Intact adsorbed MeSO3H on bare Mo(110) surface (coverage 0.89 per nm²) was studied in r2SCAN on r2SCAN+rVV10 geometries (remark: at best metastable, as a reacted form is lower), where its adsorbate-modified work function equals 3.23 eV.
Within r2SCAN on r2SCAN+rVV10 geometries, intact adsorbed pyrrole on Ir(111) slab with a p(2×2) array of O adatoms in threefold fcc positions (¼ monolayer) (coverage 0.98 per nm²) (remark: a bond of the surface opens) is found to have an adsorbate-modified work function of 4.62 eV.